Computed values

(10-14)-oriented O3-NaTiO2 surface by PBE -> E_vac − E_F 1.81 eV
Ac2MgNi2 in P4/mbm, no. 127 by r²SCAN -> average volume per atom 25.0 Å³ per atom
Si: silicon with 3 H added, structure 29455f by our DFT code (PBEsol) -> relative energy (starting structure = 0) -0.40 eV
NdMgNi2 in Pmma, no. 51 by r²SCAN -> E_form -0.23 eV/atom
Na2PdCl4 in P21/c, no. 14 by r2SCAN+rVV10 -> net spin moment 0.00 Bohr magnetons per atom
K2NaAlO3 in Cmme, no. 67, site: K by an estimate of Eu²⁺'s light (r2SCAN+U ΔSCF and a learned potential's force constants) -> estimated Stokes shift of divalent europium luminescence 0.46 eV, estimated Eu²⁺ emission bandwidth at 300 K 275 meV
In2O2(CO3) in Cm by r²SCAN -> shallow-donor binding energy in the hydrogenic effective-mass approximation 41.05 meV, hydrogenic donor radius 14.9 Å, total (electronic + ionic) dielectric constant ε_0 for screening of a point charge 11.8
Sn defect in Al39Ga9N48 (+1.5% strain) by HSE (32% exact exchange) -> ΔE_mix (unstrained binary reference) 8 meV per cation
Ge, doped with 10^19.9 cm⁻³ Ga, grown at 600 °C by VASP (PBEsol with hybrid band edges) (remark: in holes, at the solubility limit) -> common logarithm of the doping limit per cubic centimetre 20.39
BeTe in F-43m by r²SCAN -> E_form -0.47 eV/atom
(001)-oriented ordered YbHf0.5Zr0.5Sb surface in P-4m2, no. 115 by r2SCAN+rVV10 -> surface formation energy 0.73 J/m²
BaGePoO6 in P312 by r2SCAN+rVV10 -> average volume per atom 15.3 Å³ per atom